First-principles data

The reaction Ga(Me2amd)3* → Ga vacancy + Ga(Me2amd)3(g) (Me2amd = N,N'-dimethylacetamidinate) at a top Ga atom (originally bonded to 5 F) on GaF3(01-12), fivefold site (2.01 nm² cell) was studied in HSE06-D3(BJ)//r2SCAN+rVV10 (remark: not checked against measurements; a state may be metastable), where its energy cost of releasing the etch product from the surface into the gas phase equals 3.84 eV.
Within rev-vdW-DF2, an ordered monolayer of the carboxylic acid C7H6O2 (R-COOH → RCOO* + H*, R = phenyl, H* on a surface anion) on clean β-Ga2O3 (010) surface (1.46 molecules per nm², 1 per cell) (remark: not checked against measurements; the uncoated surface has a lower, rebuilt form) is found to have a per-molecule reaction energy ΔE_r (from the uncoated surface and gaseous reactant, ΔE_r < 0 favorable) of -3.22 eV and an area-normalized reaction energy with respect to the uncoated substrate and the vapor (negative values favorable) of -4.7 eV/nm².
Within RPBE//rev-vdW-DF2, the reaction Ru(chd)(CO)3* → Ru(CO)3* + chd* on Al-terminated RuAl(100) precovered with 14.9 Al per nm² (1.61 nm² cell, chd: 1,3-cyclohexadiene) (remark: the layer is metastable; DFT didn't follow the whole path) is found to have a transition-state energy relative to the gas-phase reactant of 1.81 eV.
Interstitial B in β-Si3N4 (P63/m) was studied in hybrid DFT (HSE06) (remark: a lower state may be missing; the guest may have taken a host atom's site; the host's gap may be too narrow; this method missed its lab check), where its (-3/-4) level relative to the valence band maximum equals 5.07 eV and its (-3/-4) level's depth below the conduction band minimum equals 0.69 eV.
(CH3)3CNH2 adsorbed on Mo(110) precovered with 2.7 CH2CHCH2 per nm² (1.12 nm² cell) was studied in rev-vdW-DF2, where its net adsorbate charge (Bader partitioning of the electron density) equals -0.01 e, its ΔΦ (after minus before adsorption) equals -0.63 eV and its ω_max of the adsorbate (harmonic) equals 3365 cm-1.
Within DFT (r2SCAN), a Zn atom (bonded to 4 O; 3.04 Å from the defect) at two interstitial H from a split H2 (charge 0; as one H on metal and a hydroxyl; the metals nearest to either H are Zn at 1.6 Å, Zn at 1.7 Å, Zn at 2.5 Å, Zn at 2.5 Å and In at 2.7 Å) in amorphous In-Zn oxide (In:Zn = 1:3) (remark: such values missed their lab check; a learned potential made the glass; includes a lasting rearrangement of the glass) is found to have a C_Q (e²qQ/h) of ⁶⁷Zn of 11.4 MHz and a quadrupolar asymmetry parameter η_Q of 0.51.
Within DFT (r2SCAN), an In atom (bonded to 6 O; 3.88 Å from the defect) at interstitial H (charge -1; as a hydroxyl; nearest metals Ga at 2.3 Å, In at 2.4 Å, In at 2.5 Å, In at 2.7 Å and In at 2.8 Å) in amorphous indium gallium oxide with an atomic In:Ga ratio of 2:1 (remark: such values missed their lab check, which had only other elements; a learned potential made the glass; it may ionize in a larger cell; metals trap two of the electrons, and in HSE06 such forms are almost never as stable as charge +1; the sign means little, as η is near 1) is found to have a C_Q (e²qQ/h) of ¹¹⁵In of 159 MHz and a quadrupolar asymmetry parameter η_Q of 0.97.
Within BEEF-vdW on rescaled rev-vdW-DF2 geometries, inward H transport at the δ-Ni2Si(100) surface terminated by Ni (axes b < a < c, the most weakly bound atom of an adsorbed layer of 9.6 H atoms/nm² (5 per cell), with the others left on the surface, from its most stable site up to 2.15 Å deep to that 2.15 to 4.3 Å deep) (remark: not checked against measurements; not the effective barrier, as the route passes a lower minimum that would trap the atom) is found to have an energy of the saddle point relative to the starting site, without zero-point energy of 0.62 eV.
An N atom (bonded to H and 2 C, and to Ta of the surface) of intact adsorbed pyrrole on distorted form of the adsorbate-free c-TaN(100) surface (coverage 0.65 per nm²) was studied in PBEsol ΔSCF on r2SCAN+rVV10 geometries (remark: not checked against measurements; the thin slab distorts; the surface is metastable, as it has a lower form; the slab is probably too thin, so it may be 0.4 eV off), where its core-level N 1s binding-energy shift (relative to N bonded to H and 2 C in gaseous pyrrole, after adding the adsorbate-free surface's work function) equals -2.67 eV.
Within r2SCAN+rVV10//rev-vdW-DF2, solid Cu(C14H28N3OS)2 (C14H28N3OS has SMILES CC(C)N(C(=O)N=C([S-])N(C(C)C)C(C)C)C(C)C) (molecular crystal, space group P-1, 1 formula unit per primitive cell) (remark: the same calculation in rev-vdW-DF2 missed its lab check on differences between like compounds) is found to have a ΔH_sub(298 K) of 214.3 kJ mol⁻¹.
The band of the bend of SiH bonded to Ge and two Si (2 modes per cell) at the reacting site after the step SiH2* → SiH* + H* (bridging neighbouring atoms of two dimers in one row (Ge and Ge)) on otherwise clean Si(001)-2×1 (2.4 nm² cell) was studied in r2SCAN+rVV10 (remark: the product may have lower forms), where its minimum harmonic wavenumber among the band's modes equals 599 cm-1 and its harmonic frequency ω of the band's highest-frequency mode equals 630 cm-1.
Within ωB97M-V//ωB97X-D3(BJ), the gas-phase protolysis Pt(MeCp)(CH3)3 + (CH3)3CNH2 → Pt((CH3)3CNH)(MeCp)(CH3)2 + CH4 (remark: this method missed its lab check on transition metals' reaction enthalpies) is found to have a 298 K reaction enthalpy of 27.4 kJ mol⁻¹, a ΔG_rxn (100 °C, 1 bar) of 49.6 kJ mol⁻¹, a ΔG_rxn (200 °C, 1 bar) of 55.2 kJ mol⁻¹, a ΔG_rxn (300 °C, 1 bar) of 60.7 kJ mol⁻¹ and a ΔG_rxn (400 °C, 1 bar) of 66.2 kJ mol⁻¹.
An In atom (bonded to 5 O; to 6 O without the defect; 2.10 Å from the defect) at an O vacancy (charge 0; the missing O was bonded to 3 In and 1 Zn; nearest metals In at 1.9 Å, Zn at 1.9 Å, In at 2.1 Å, In at 3.2 Å and Zn at 3.5 Å) in amorphous phase of In-Ga-Zn-O with 3:2:1 cation stoichiometry was studied in HSE06 on r2SCAN geometries (remark: such values missed their lab check, which had only other elements; a learned potential made the glass; it may ionize in a larger cell), where its C_Q (e²qQ/h) of ¹¹⁵In equals 153 MHz.
Within PBEsol on HSE06 geometries, the complex formed by fluorine incorporated on the oxygen sublattice and nitrogen incorporated on the oxygen sublattice in zircon-type HfSiO4 (charge -1, spin 1/2, about Cs symmetry, nucleus: O with 1 Si at 1.64 Å and 2 Hf at 2.07 to 2.34 Å, 2.88 Å from the atom with the most spin, mean of 2 alike) (remark: this charge is never the stable one) is found to have a ¹⁷O A_iso of -43.2 MHz, an anisotropic ¹⁷O hyperfine coupling constant b (A∥ = a + 2b) of -8.56 MHz, a ¹⁷O NQCC of -2.59 MHz and a Voronoi spin population of the atom of 0.067 electrons.
SiHCl3* → SiHCl2* + Cl* on a RuSi(110) slab (CsCl type, Ru/Si-terminated) with a preadsorbed Si coverage of 14.4 nm⁻² (0.97 nm² cell) was studied in r2SCAN+rVV10//rev-vdW-DF2 (remark: the same calculation in rev-vdW-DF2 missed its lab check on clean surfaces' barriers; the surface itself rearranges), where its activation energy (E_a) relative to the adsorbed reactant state equals 0.95 eV, its reverse activation energy relative to the separately adsorbed products equals 1.36 eV and its transition-state energy relative to the gas-phase reactant equals 0.52 eV.
Within r2SCAN on HSE06 geometries, the complex formed by carbon incorporated on the oxygen sublattice and hafnium incorporated on the zirconium sublattice in m-ZrO2 (charge +3, spin 1/2, on the O site with 3 Zr at a mean 2.09 Å, about C1 symmetry, nucleus: O with 3 Zr at 2.14 to 2.20 Å and 1 Hf at 2.30 Å, 2.54 Å from the atom with the most spin) is found to have a ¹⁷O NQCC of -1.02 MHz and a Voronoi spin population of the atom of 0.024 electrons.